Computed values

Compound; Case; Method; Result
α-cristobalite SiO2(101) with 4.9 single silanols per nm²; etch step (*O)3Si(SH) + HCl(g) → (*O)2SiCl(SH) + *OH (HCl breaking the Si-O back bond), 1.63 nm² cell; r²SCAN+rVV10; "interatomic distance between the newly bonded Si and Cl atoms in the product 2.06 Å; interatomic distance between the newly bonded O and H atoms in the product 0.96 Å"
(2×1)-reconstructed Si(100) carrying one H on every dimer atom; etch step (*Si)2(*SiH)SiH + Cl2(g) → (*Si)2(*SiH)SiCl + HCl(g) (Cl2 replacing H), surface unit cell of 1.18 nm²; r²SCAN+rVV10; new silicon–chlorine bond length in the product 2.08 Å